{"compound": "IrY2Ge", "system": "thin (010)-oriented layer, ~8 Å thick, indexed on the ordered crystal's axes", "method": "MVS", "work function φ [eV]": 3.54}
{"compound": "Ta2SrK2O7", "space_group": "No. 139", "system": "neutral vacant O site (Va_O) (site 1 of 3), supercell of 24 atoms", "method": "r2SCAN", "average nearest-neighbor outward relaxation at the defect site [Å]": 0.086, "displacement d_max of the most displaced host atom [Å]": 0.086}
{"compound": "PtCo4Ir", "space_group": "No. 164", "method": "GAM", "net magnetization [Bohr magnetons per atom]": 1.36}
{"compound": "Zn4Cd2MgS7", "space_group": "No. 8", "system": "neutral vacant S site (Va_S) (site 6 of 7), vs. pure elements, 28 atoms/cell", "method": "mBEEF", "remark": "doubtful: it includes the strain energy of another functional's geometry", "formation enthalpy [eV]": 3.14}
{"compound": "ordered In0.875Al0.125As0.625Sb0.375", "space_group": "No. 6", "method": "HSE06", "theoretical maximum bandgap in the neighbourhood of the Fermi energy [eV]": 0.246, "theoretical E_gap (HOMO-LUMO) [eV]": 0.246}
{"compound": "Cd4Mg2YLa", "space_group": "No. 123", "method": "GAM", "theoretical VBM–CBM gap [eV]": 0.00}
{"compound": "ordered Mg0.25Cd0.75S0.25Te0.75 (11-20)", "space_group": "No. 160", "system": "film 6.7 angstroms in thickness", "method": "r2SCAN", "conduction band minimum below the vacuum level [eV]": 3.62}
{"compound": "TiHf4C2N3", "space_group": "No. 71", "system": "S replacing C (S_C), 1 out of 6", "method": "HSE06", "electronic DOS in a window of about ±0.4 eV centered on the Fermi energy [states/eV per atom]": 0.268}
{"compound": "epsilon-dititanium nitride", "space_group": "No. 136", "system": "W replacing Ti (W_Ti), 1 out of 16", "method": "optB86b-vdW", "electronic DOS in a window of about ±0.4 eV centered on the Fermi energy [states/eV per atom]": 0.516}
{"compound": "GaInFe6B", "space_group": "No. 174", "method": "LDA", "ΔHf [eV atom⁻¹]": -0.05}
{"compound": "PdLaSi", "space_group": "No. 109", "system": "Gd replacing La (Gd_La), 10% Gd substitution", "method": "PBEsol", "electronic DOS in a window of about ±0.4 eV centered on the Fermi energy [states/eV per atom]": 0.685, "electron spin polarization in an energy window around EF [%]": -1.72, "net spin magnetization integrated over the cell [μ_B]": 7.048, "largest on-site spin moment [μ_B]": 7.008}
{"compound": "strontium tungstate (SrWO4)", "space_group": "No. 13", "system": "(010) facet, film 5.8 angstroms in thickness", "method": "r2SCAN", "ionisation energy [eV]": 7.30}